Crystal & Symmetry & Case & Method & Remark & Result \\
\hline
carbon & Fd$\bar{3}$m & substitutional O (OC), M$_{tot}$ = 1 μ_B at q = +1, M$_{tot}$ = 0 μ_B at q = 0 & HISS & the spin is unsure; may be a broken-symmetry spin state; such values missed their lab check & PL band width W(0 K) for hole capture by the 0 state 0.35 eV \\
aqueous oxidation of the Si-H bond of SiH(CH3)2-H (a cluster model of hydrogen-rich SiC or SiCO) by H2O2 & - & 3 additional explicit water molecules, 1 M etchant, single-step oxidation & ωB97M-V/SMD//B3LYP-D4 & this method missed its lab check & ΔE$_{elec}$ of the reactant complex vs. separated reactants -17.6 kJ mol⁻¹; electronic energy of the transition state relative to the separated reactants (Si-O forms, H-O forms, Si-H breaks and O-O breaks) 103.7 kJ/mol; product complex (PC) electronic energy relative to infinitely separated reactants -467.4 kJ mol⁻¹ \\
aqueous [Ce(HO2)(O2)(H2O)5]⁺ & - & roughly capped square antiprismatic, singlet, ligand bound by 3 O and 1 OH, protonated at coordinated O; ligand, in any protonation state: peroxide & ωB97M-V/SMD//B3LYP-D4 with no outer waters & - & lowest Wiberg bond order from Ce to the ligand's O 0.79; maximal Wiberg bond index from Ce to a ligand O atom 0.97; Wiberg bond order from Ce to the ligand's OH 0.29; minimum Ce–water Wiberg bond order 0.30; maximum Ce–OH₂ Wiberg bond index 0.33 \\
magnesium oxide & Fm$\bar{3}$m & Mg-site B adjacent to Mg-site Na (BMg–NaMg), charge -1, spin 1/2, about Cs symmetry, nucleus: Mg with 6 O at 2.05 to 2.13 Å and 1 B at 2.53 Å, 2.53 Å from the atom with the most spin, mean of 2 alike & HSE & the isotropic part lacks core polarization & smallest-magnitude principal value of the ²⁵Mg hyperfine tensor -4.13 MHz; ²⁵Mg principal hyperfine coupling constant of intermediate magnitude -4.21 MHz; principal value of A(²⁵Mg) with the greatest magnitude -4.59 MHz \\
HfO$_{2}$ with the monoclinic P21/c structure, Ag acceptors on 6.25% of the cation sublattice, O-site vacancies (4.69%) providing charge compensation & - & relaxed lattice parameters and positions (zero stress), one Hf$_{30}$Ag$_{2}$O$_{61}$ SQS, no configurational averaging & LDA & not checked against measurements & ⟨ε$_{∞}$⟩ 5.01 \\
Sn atom dissolved interstitially in amorphous Ta$_{3}$N$_{5}$ & - & charge state +3, averaged over the lowest-energy site in each cell & r²SCAN & this method missed its lab check; a learned potential made the glass; charge or spin leaves the guest in some cells & nearest-neighbour distance from Sn 2.08 Å \\
cluster of 6 Sn atoms on the bare GaAs(110) surface & - & lowest-energy structure found, unreacted with the surface & rev-vdW-DF2 & the same calculation in r2SCAN+rVV10 missed its lab check; the program warned about an electronic state; the flat form isn't level & mean adsorption energy per atom relative to free atoms (positive = exothermic) 3.12 eV \\
diamond-cubic germanium & Fd$\bar{3}$m & Sb–vacancy pair (E center) (SbGe–VGe), at the measured lattice, charge 0, spin 1/2, about Cs symmetry, nucleus: Ge with 4 Ge at 2.45 to 2.47 Å, 4.09 Å from the atom with the most spin & HSE & the isotropic part lacks core polarization & a$_{iso}$(⁷³Ge) -15.6 MHz; uniaxial part (A∥ − A$_{iso}$)/2 of the Ge-73 hyperfine tensor -2.10 MHz \\
amorphous indium gallium zinc oxide with an atomic ratio of In:Ga:Zn = 2:3:1 & - & O atom (neighbours Ga at 1.89 Å (which has 4 O), Zn at 2.02 Å (4 O), Zn at 2.04 Å (4 O), In at 2.13 Å (5 O); 2.64 Å from the defect) at an O vacancy (charge +2; the missing O was bonded to 2 In and 2 Ga; nearest metals Ga at 2.2 Å, In at 2.4 Å, In at 2.5 Å, Ga at 3.0 Å and Ga at 3.3 Å) & LAK with a full core hole on r2SCAN geometries & such values missed their lab check; a learned potential made the glass & E$_{onset}$(with defect) − E$_{onset}$(without defect) for the same atom's O K-edge absorption -0.26 eV; defect-induced shift of the same atom's O K-edge absorption centroid -0.11 eV \\
low quartz (silica) & - & Si-site Mg adjacent to Na at an interstitial site (Mg$_{\mathrm{Si}}$–Na$_{\mathrm{i}}$), lowest-energy configuration for each charge state & HSE & the supercell may bias an open shell's anisotropy; depends on the cell's size; not checked against measurements & ε(0/-1) − E$_{VBM}$ at ΔV/V = -1.5% (hydrostatic) 2.214 eV; ε(0/-1) − E$_{VBM}$ at ΔV/V = +1.5% (hydrostatic) 2.225 eV; (0/-1) charge transition level above the VBM at +2% biaxial strain in the (001) plane 2.196 eV; thermodynamic transition level (0/-1) relative to the valence band maximum, uniaxial stress along [100] giving -1% strain, energetically preferred orientation 2.226 eV; thermodynamic transition level (0/-1) relative to the valence band maximum, uniaxial stress along [100] giving +1% strain, energetically preferred orientation 2.213 eV \\
the reaction Al(C2H5)3* → Al(C2H5)2* + C2H5* on Al/Ru-terminated RuAl(110) & - & - & r2SCAN+rVV10//rev-vdW-DF2 & this method puts whole depositions too far uphill; the slab's lower magnetic state isn't used & energy change of the surface reaction, each species adsorbed on its own -0.38 eV \\
a shorted capacitor of polar (Pca21) ZrO2 (001) between Mo(110) electrodes & - & 8 cation planes thick, bcc Mo strained to fit the film, abrupt single-domain model, polarization counted from cubic fluorite, with 1 O removed for each outermost cation at its top interface, polarized toward the top interface, at the interface that the polarization points away from & r2SCAN+rVV10 & not checked against measurements & d(outermost film cations–first electrode plane) 2.75 Å; out-of-plane buckling of the electrode's atomic layer adjacent to the film 0.29 Å; net Bader charge on the half of the electrode adjacent to the interface 2.87 e/nm²; mean Bader charge on the outermost oxygen atoms of the film -1.25 e; furthest extent of the film's oxygen beyond its last cation layer towards the electrode 1.47 Å \\
hydroxylated α-Al$_{2}$O$_{3}$(0001) slab carrying 15.3 bridging OH groups per square nanometer of surface & - & C atom (in a molecule with no bond to the surface; bonded to 3 H and Si; one of 3 alike) of intact adsorbed SiMe3(NMe2), at a coverage of 0.73/nm² & HSE06 ΔSCF on r2SCAN+rVV10 geometries & not checked against measurements & C 1s core-level shift (CLS) from the C site with 3 H and one Si as nearest neighbors in an isolated DMATMS molecule -0.80 eV \\
rhodium silicide & Pnma & Si-site Mg (MgSi), Δμ$_{i}$ ≤ 0 and vacancy E$_{f}$ ≥ 0 as the only bounds on the rich limits, no limits from other compounds & RPBE on r2SCAN geometries & not checked against measurements & solution energy of Mg under Rh-rich conditions, relative to bulk Mg -0.21 eV; solution energy of Mg under Si-rich conditions, relative to bulk Mg 1.37 eV \\
tungsten & Pm$\bar{3}$n & Sc diffusion by exchange with a vacancy, on the W sublattice, in a pair with one W vacancy & r²SCAN & not checked against measurements & diffusion barrier along [010] 3.63 eV; upper bound on the 3D migration barrier 3.80 eV; highest transition-state energy among the impurity hops, referenced to the ground-state impurity–vacancy complex 3.63 eV; E$_{b}$(solute–vacancy), with E$_{b}$ > 0 for attraction 0.73 eV \\
a-In$_{2}$O$_{3}$ & - & O atom (bonded to 4 In at 2.16 to 2.60 Å), defect-free quenched configuration #5 & r²SCAN & such values missed their lab check; a learned potential made the glass & ¹⁷O quadrupole coupling constant (C_Q) -2.55 MHz; electric field gradient asymmetry parameter 0.27 \\